{"formula": "BiTl3Cl6(001) surface", "sg": "No. 84", "case": "2 Cl termination above Tl3BiCl2", "xc": "r2SCAN+rVV10", "shift of the outer Cl atoms toward the vacuum, relative to the slab midplane [Å]": -0.15}
{"formula": "Cu2Rb3Cl7(010) surface", "sg": "No. 68", "case": "Cl termination above Rb", "xc": "r2SCAN+rVV10", "shift of the outer Cl atoms toward the vacuum, relative to the slab midplane [Å]": 0.00}
{"formula": "LaBaBS4(10-1) surface", "sg": "No. 11", "case": "B termination above S", "xc": "r²SCAN", "shift of the outer B atoms toward the vacuum, relative to the slab midplane [Å]": -0.39}
{"formula": "IrYSi3(100) surface", "sg": "No. 107", "case": "IrYSi3 termination above IrYSi3", "xc": "r²SCAN", "shift of the outer Y atoms toward the vacuum, relative to the slab midplane [Å]": -0.26, "shift of the outer Si atoms toward the vacuum, relative to the slab midplane [Å]": 0.08, "shift of the outer Ir atoms toward the vacuum, relative to the slab midplane [Å]": -0.07}
{"formula": "hexagonal Laves phase Os2Y(0001) surface", "case": "half a plane of Os termination above Y", "xc": "r²SCAN", "shift of the outer Os atoms toward the vacuum, relative to the slab midplane [Å]": -0.44}
{"formula": "YRb3F6(110) surface", "sg": "No. 225", "case": "2 F termination above Rb3YF2", "xc": "r²SCAN", "shift of the outer F atoms toward the vacuum, relative to the slab midplane [Å]": -0.44}
{"formula": "ZnSiAsP", "sg": "Cc", "case": "(010) surface, ending in SiP over ZnAs", "xc": "r²SCAN", "shift of the outer Si atoms toward the vacuum, relative to the slab midplane [Å]": -0.47, "shift of the outer P atoms toward the vacuum, relative to the slab midplane [Å]": 0.29}
{"formula": "cubic Laves phase Mg2Gd(110) surface", "case": "half a plane of Mg termination above GdMg", "xc": "r²SCAN", "shift of the outer Mg atoms toward the vacuum, relative to the slab midplane [Å]": -0.15}